Calculated properties

S1 Se1 Zn2 (#115), +3% biaxial strain in the (001) plane, other dimensions held by PBE (remark: doubtful) → static permittivity 11.2
S2 Sn1 (#227), +2% uniaxial strain along [110], other dimensions held by PBEsol (remark: doubtful) → static permittivity 13.8 [observed: unstrained S2 Sn1 (P-3m1): static permittivity 6.2 (along c, infrared reflectivity)]
Mg2SnGeO6 (R3) by PBEsol → static permittivity 10.8
alpha-CsCl by PBEsol → static permittivity 8.4 [observed: static permittivity 7.2 (infrared reflectivity oscillator fit)]
O2 Sn1 (#186) by PBE+D3(BJ) → static permittivity 9.0 [observed: O2 Sn1 (cassiterite, P42/mnm): static permittivity 14 (natural mineral grains)]
wurtzite ZnSe, -0.75% biaxial strain in the (0001) plane by PBEsol (remark: doubtful) → static permittivity 9.9 [observed: unstrained ZnSe (zincblende, F-43m): static permittivity 9.2]
tetragonal PbTiO3 (P4mm), -1.5% uniaxial strain along [001] by PBE → static permittivity 35.0 [observed: unstrained PbTiO3 (P4mm): static permittivity 200 (ceramic, approximate)]
K2NaGaAs2 (Ibam), -3% biaxial strain in the (001) plane, other dimensions held by PBEsol (remark: doubtful) → static permittivity 12.6
HfSnSi2O8 (I-4m2) by PBE → static permittivity 12.4
polar orthorhombic HfO₂ (#29) by PBE → static permittivity 23.3 [observed: HfO2 (orthorhombic ferroelectric, Pca21): static permittivity 30 (approximate value, polycrystalline film)]
cubic BaCl₂ by PBEsol → static permittivity 7.5 [observed: BaCl2 (Pnma): static permittivity 11.4 (293 K, anhydrous, at 60 MHz)]
Cl1 Cu3 S3 Te1 (#160), +3% biaxial strain in the (0001) plane, other dimensions held by PBEsol (remark: doubtful) → static permittivity 14.2
Mg2 O3 Zn1 (#164), +3% biaxial strain in the (0001) plane by PBEsol → static permittivity 17.2
Be3 O4 Zn1 (#121), +1.5% biaxial strain in the (001) plane by PBEsol → static permittivity 8.4
Al2 S1 Se1 (#187), -3.6% biaxial strain in the (0001) plane by PBE+D3(BJ) → static permittivity 8.5
Al3 As1 P2 (#44) by PBEsol → static permittivity 10.9
rock-salt LiBr (Fm-3m), +3.6% shear strain between [001] and [110] by PBEsol → static permittivity 12.5 [observed: unstrained LiBr (Fm-3m): static permittivity 13.2 (single crystal, 293 K, at 1 kHz)]
Li2 Nb1 S6 Ta1 (#146), +1% biaxial strain in the (0001) plane by PBE (remark: doubtful) → static permittivity 77.7
B1 In1 N2 (#156) by PBEsol (remark: doubtful) → static permittivity 24.5
Bi1 Li3 Se3 (#161) by PBEsol → static permittivity 13.6
Mg1 O2 Zn1 (#156), +3% biaxial strain in the (0001) plane by PBEsol → static permittivity 8.4
La1 Lu1 O3 (#156) by PBE → static permittivity 23.6 [observed: La1 Lu1 O3 (perovskite, Pnma): static permittivity 22 (single crystal)]
Pb2 Se3 Te1 Zn2 (#42) by PBE (remark: doubtful) → static permittivity 14.2
O2 Ti1 (#180) by PBE → static permittivity 8.5 [observed: O2 Ti1 (rutile, P42/mnm): static permittivity 173 (single crystal, along the principal crystal axis)]
Al1 Ga1 N2 (#156), +2% uniaxial strain along [0001], other dimensions held by PBEsol → static permittivity 9.7
CuAlS2 (P63/mmc) by PBEsol → static permittivity 9.9 [observed: CuAlS2 (I-42d): static permittivity 7]
KH2PO3S (Cm), +1% biaxial strain in the (010) plane, other dimensions held by PBEsol → static permittivity 7.1
Ba1 Mg1 Se2 (#166) by PBE → static permittivity 18.2
Y2ScInN4 (C2/m), -2.4% uniaxial strain along [001] by PBEsol → static permittivity 47.6
C1 Ge2 O2 (#119), +1% biaxial strain in the (001) plane, other dimensions held by PBE+D3(BJ) → static permittivity 9.2
alpha-quartz SiO₂ (#152), -1% biaxial strain in the (0001) plane by PBEsol → static permittivity 4.7 [observed: unstrained SiO2 (quartz, P3121): static permittivity 4.5 (at 1.8 GHz)]
zinc-blende SnC (#216) by PBEsol (remark: doubtful) → static permittivity 14.2